Computed values

Crystal	Symmetry	Functional	Result
SrPtAs	P63/mmc	PBE	lowest optical phonon frequency at Γ (imaginary shown as negative) 48.29 cm^-1
monoclinic ZnSiO₃	Cm	PBEsol	mean radius of the first coordination shell around the zinc site 2.099 Å